DFT results

We ran CHGNet 0.3.0 (machine-learned potential) on monoclinic Ba1 La1 Ni1 O6 Sb1 (Cm) and found that its G_VRH is 44.92 GPa, its Hill Young's modulus EH is 121.4 GPa, its isotropic Poisson ratio (VRH) is 0.351, its polycrystalline longitudinal sound velocity is 5.364 km s⁻¹, its polycrystalline transverse sound velocity is 2.568 km s⁻¹ and its Debye characteristic temperature from elastic data is 361.3 K.

We ran DFT-LDA on orthorhombic F6 N1 O2 V1 (Cmmm) (2 GPa) and found that its volume per atom is 10.1 Å3/atom.

We ran SCAN on tetragonal Ag1 P2 Zr1 (P4/nmm) (remark: doubtful: it includes the strain energy of another functional's geometry) and found that its heat of formation is -0.67 eV per atom.

When Cd3Zn3SeTe5 (P2/m) (at 3 GPa) is calculated with HSE06 hybrid DFT, the average DOS within approximately ±0.4 eV of the Fermi level is 0.229 states/eV per atom.

When CaAuAs (P-6m2) (+2.4% uniaxial strain along [1-100]) is calculated with r2SCAN meta-GGA, the reflectivity at 589 nm is 41.44 %, the n(589 nm) is 3.915, the 589 nm extinction coefficient is 1.607, the n(193 nm) is 1.645 and the 193 nm extinction coefficient is 1.454.

We ran DFT (PBEsol) on monoclinic Cl4 Mg1 Mn1 (P2/m) and found that its magnetic moment per atom is 0.83 μB/atom.

We ran DFT (PBEsol) on monoclinic Cl2 H4 K3 Rb3 (C2) and found that its heat of formation is -0.78 eV per atom.

We ran r2SCAN meta-GGA on tetragonal FeGe2 (iron digermanide) (I4/mcm) (uniaxial [001] strain of +0.75%) and found that its reflectivity at 589 nm is 54.55 %, its n(589 nm) is 3.911, its 589 nm extinction coefficient is 3.209, its n(193 nm) is 1.250 and its 193 nm extinction coefficient is 3.010.

When Cu2CdGeSeS3 (P1) (P1 order with 50% unlike pairs) is calculated with MACE-MPA-0 (machine-learned potential), the volume per atom is 21.2 Å3/atom.

We ran r2SCAN meta-GGA on rhombohedral Ge1 O4 Sc2 (R-3m) (6 GPa) and found that its cell parameter a is 3.206 Å, its cell length c is 28.55 Å, its density is 4.440 g/cm^3, its mean distance to the closest neighbouring atom is 2.133 Å, its d_min(O–first shell) is 1.991 Å and its largest O–ligand distance in the first coordination shell is 2.344 Å.

We ran r²SCAN+D3(BJ) on orthorhombic Al1 Ga1 Se3 (Cmc21) ((010) biaxial strain, ε = +2.4%) and found that its largest Al–ligand distance in the first coordination shell is 2.689 Å and its (010) out-of-plane strain is -1.292 %.

We ran r²SCAN+SOC on monoclinic Ca2 Ga4 La1 Si4 Y1 (C2/m) and found that its average DOS within approximately ±0.4 eV of the Fermi level is 0.330 states/eV per atom.

When triclinic Au1 O6 Sc3 (P-1) is calculated with MACE-MPA-0 (machine-learned potential), the G_VRH is 61.22 GPa, the Hill Young's modulus EH is 159.6 GPa, the isotropic Poisson ratio (VRH) is 0.304, the polycrystalline longitudinal sound velocity is 6.027 km s⁻¹, the polycrystalline transverse sound velocity is 3.200 km s⁻¹ and the Debye characteristic temperature from elastic data is 466.6 K.

We ran DFT-LDA on Fe2Mn3Pt (P-3m1) and found that its magnetic moment per atom is 1.80 μB/atom.

When Cr2S3Se (P3m1) is calculated with r²SCAN+D3(BJ) (remark: doubtful: the gap is so narrow that the bands may be inverted), the electron band mass is 1.23 m₀.

When YTiMoIr2 (I-4m2) is calculated with PET-OMAD-S (machine-learned potential), the volume per atom is 18.9 Å3/atom.

We ran GLLB-SC on rhombohedral K1 Li1 Nb2 S6 (R3) ((10-10) biaxial strain, ε = +3%) and found that its directionally averaged hole effective mass (harmonic mean) is 0.849 m₀.

When monoclinic Ag3 Nb1 Pd1 Pt1 (C2/m) is calculated with HSEsol, the theoretical energy gap is 0.00 eV.

We ran r2SCAN meta-GGA on monoclinic Rb2 Se5 Si2 (C2/c) and found that its cell parameter a is 16.07 Å, its b-axis lattice constant is 16.06 Å, its cell length c is 9.440 Å, its density is 3.501 g/cm^3, its mean distance to the closest neighbouring atom is 2.501 Å and its β (conventional cell) is 104.3 deg.

When beta-germanium nitride ((11-20) biaxial strain, ε = +2%) is calculated with r2SCAN meta-GGA, the directionally averaged hole effective mass (harmonic mean) is 1.581 m₀, the strain energy per atom is 10.47 meV/atom and the average in-plane stress (σxx + σyy)/2 (tensile > 0) is 6.905 GPa.

When rhombohedral Cu1 Lu1 Te2 (R-3m) is calculated with DFT (PBEsol), the volume per atom is 24.6 Å3/atom.

When CdSnP2 (Amm2) is calculated with mTASK, the average DOS within approximately ±0.4 eV of the Fermi level is 0.070 states/eV per atom.

When rhombohedral As2 Hg4 Sr1 (R-3m) (uniaxial [11-20] strain of -1.6%) is calculated with r2SCAN meta-GGA, the theoretical energy gap is 0.00 eV.

When monoclinic Li3 Mg1 Pt4 Zn4 (Cm) is calculated with HSE06 hybrid DFT, the heat of formation is -0.65 eV per atom.